Crystal; Space group; Method; Result
Na3PTe4; I-43m; r2SCAN+rVV10; "interband transition threshold 1.77 eV; absorptance averaged over the solar spectrum in the opaque limit 73 %; visible transmittance T_vis at a film thickness of 10 nm 57 %; interband ε2 averaged over 800–2500 nm 0.27"
Sr2CuAs2; C2/m; r2SCAN+rVV10; "interband transition threshold 0.76 eV; absorptance averaged over the solar spectrum in the opaque limit 62 %; visible transmittance T_vis at a film thickness of 10 nm 30 %; width of the hyperbolic region 0.00 eV; interband ε2 averaged over 800–2500 nm 2.1"
RuAl2; I4/mmm; r2SCAN; "interband transition threshold 0.61 eV; absorptance averaged over the solar spectrum in the opaque limit 56 %; visible transmittance T_vis at a film thickness of 10 nm 29 %; width of the hyperbolic region 0.00 eV; interband ε2 averaged over 800–2500 nm 4.3"
Tl2PbS2; P-3m1; r2SCAN+rVV10; "interband transition threshold 1.16 eV; absorptance averaged over the solar spectrum in the opaque limit 61 %; visible transmittance T_vis at a film thickness of 10 nm 30 %; width of the hyperbolic region 0.00 eV; interband ε2 averaged over 800–2500 nm 1.3"
Ag6GeO4(SO4); I41/amd; r2SCAN; "interband transition threshold 1.29 eV; absorptance averaged over the solar spectrum in the opaque limit 82 %; visible transmittance T_vis at a film thickness of 10 nm 78 %; width of the hyperbolic region 0.00 eV; interband ε2 averaged over 800–2500 nm 0.50"
AuScSnTe3; Cmcm; r2SCAN+rVV10; "interband transition threshold 0.56 eV; absorptance averaged over the solar spectrum in the opaque limit 53 %; visible transmittance T_vis at a film thickness of 10 nm 18 %; width of the hyperbolic region 0.00 eV; interband ε2 averaged over 800–2500 nm 5.3"
RbPaPo3; P63/mmc; r2SCAN+rVV10; "interband transition threshold 0.46 eV; absorptance averaged over the solar spectrum in the opaque limit 68 %; visible transmittance T_vis at a film thickness of 10 nm 56 %; width of the hyperbolic region 0.00 eV; interband ε2 averaged over 800–2500 nm 5.3"
tin monoselenide; Fmm2; r2SCAN+rVV10; "interband transition threshold 0.82 eV; absorptance averaged over the solar spectrum in the opaque limit 51 %; visible transmittance T_vis at a film thickness of 10 nm 17 %; width of the hyperbolic region 0.00 eV; interband ε2 averaged over 800–2500 nm 5.6"